amorphous SiO2 with 4.1 OH/nm², SiH3(NSi2H6) adsorbed, in-plane cell area 1.45 nm², pressure of the gas 10 Pa
functional: transition-state theory on HSE06-D3(BJ)//r²SCAN+rVV10
remark: not checked against measurements; one patch of a glass that a learned potential made; the slab has a lower form
common logarithm of the fraction of sites occupied by the intact molecule at equilibrium at 250 °C, disregarding reactions: -5.3

amorphous MoO3 slab with a surface OH density of 4.1 per nm², modeling the native oxide on molybdenum, H2O adsorbed on a full inhibitor layer of aniline (bound by aniline + OH* → C6H6N* + H2O; 2.7 per nm²), in-plane cell area 1.46 nm², pressure of the gas 10 Pa
functional: transition-state theory on rev-vdW-DF2//r²SCAN+rVV10
remark: r2SCAN+rVV10 missed its lab check on layers' densities and losses; one patch of a glass that a learned potential made
common logarithm of the fraction of sites occupied by the intact molecule at equilibrium at 250 °C, disregarding reactions: -8.4